La4Pt2AuPb (Pmm2) was studied in HSE, where its calculated band gap equals 0.00 eV.
Within HSE, the (112̄0) face of Ba₂NiCu (R3m) (8.6 Å film) is found to have a calculated band gap of 0.00 eV.
Within TM, Fe₂HfSi₂ (Pbcm) is found to have an electronic density of states near the Fermi level (within about 0.4 eV) of 0.591 states/eV per atom, a degree of spin polarisation around EF of 0.02 % and a largest atomic spin magnetic moment of 1.231 μ_B.
A S_{O} center (next to 1 Lu and 2 Ta) in lutetium tantalate (LuTaO₄) (C2/m) (1 in 24) was studied in MACE-MPA-0 (machine-learned potential), where its ΔE_sub equals 4.41 eV.
Within AM05, Hf₃Pd₂Al₇ (C2/m) is found to have an electronic density of states near the Fermi level (within about 0.4 eV) of 0.302 states/eV per atom.
MoWNi₈ (P2/m) was studied in HSE (remark: doubtful: the cell isn't fully relaxed), where its E_f equals 0.10 eV/atom.
Within rVV10, a neutral v_{I} center in HfTiI₆ (P3̄1m) (24-atom cell) is found to have an electronic density of states near the Fermi level (within about 0.4 eV) of 0.466 states/eV per atom, a degree of spin polarisation around EF of 58.74 %, a total spin magnetic moment of the cell of 3 μ_B and a largest atomic spin magnetic moment of 1.085 μ_B.
Within GGA-PBEsol, AgSbSe (Pnma) is found to have a softest optical mode frequency at q = 0 (negative if unstable) of 16.54 cm-1.
Within GGA-PBEsol, Hf4Zr3ScAl12 (P1) is found to have a V/N of 18.1 Å³ per atom.
HfMoN (P3m1) was studied in GGA-PBEsol, where its electronic density of states near the Fermi level (within about 0.4 eV) equals 0.343 states/eV per atom.
Within DFT-LDA, OsFeP2 (Pmc21) is found to have an electronic density of states near the Fermi level (within about 0.4 eV) of 0.473 states/eV per atom.
Within r²SCAN, the (112̄0) face of zirconium carbosulfide MAX phase (6.8 Å film) is found to have an average nearest-neighbor distance ⟨dNN⟩ of 2.321 Å, a film thickness (nucleus to nucleus) of 5.572 Å and a smallest interatomic separation of 2.208 Å.
Within HSE, the (100) face of SrAg₂GaGe (I4mm) (4.5 Å film) is found to have a calculated band gap of 0.00 eV.
A Hf_{Ti} center in a sheet of TiS₂I₂ (1 in 8) was studied in HSE, where its VBM depth below vacuum equals 6.47 eV.
Within r²SCAN, ZrPd₂Cu (I4/mmm) is found to have a V/N of 15.5 Å³ per atom.
Within SevenNet-l3i5 (machine-learned potential), a Hf_{La} center in SrLaRu₂Ge₂ (P4mm) (1 in 4) is found to have a ΔE_sub of 0.83 eV.
Within GGA-PBEsol, ScZr₄Ru₅ (P4/mmm) is found to have an E_f of -0.64 eV/atom.
SrSnS₂ (Pmn2₁) was studied in GGA-PBEsol, where its softest optical mode frequency at q = 0 (negative if unstable) equals 41.70 cm-1.
Within HISS, a neutral Fᵢ center in CsHPtF₆ (C2) (36-atom cell) is found to have a calculated largest gap near EF of 3.019 eV, a calculated E_gap (HOMO-LUMO) of 0.487 eV, a total spin magnetic moment of the cell of 1 μ_B and a largest atomic spin magnetic moment of 0.546 μ_B.
Y4Ag4SeS3Te4 (Pm) was studied in HSE, where its alloy formation enthalpy from the R3̄m parent compounds YAgSeTe and YAgSTe equals 3.625 meV atom⁻¹.
NiAgBi₂ (P3̄m1) was studied in r²SCAN, where its calculated band gap equals 0.00 eV.
Within DFT-LDA, the (112̄0) face of TaFeB₄ (P6/mmm) (9.3 Å film) (remark: doubtful: it includes the strain energy of another functional's geometry) is found to have a specific surface energy of 3.20 J/m².
Within PET-MAD-S 1.6 (machine-learned potential), Ca₃Zn (Pnma) (remark: without LO-TO splitting) is found to have a highest phonon wavenumber at q = 0 (without LO–TO splitting) of 176 cm-1.
Within GGA-PBEsol, a neutral v_{Se} center (site 7 of 8) in a sheet of Mo₅Se₈Te₂ (30-atom cell, from the pure elements) is found to have an E_f of 2.82 eV.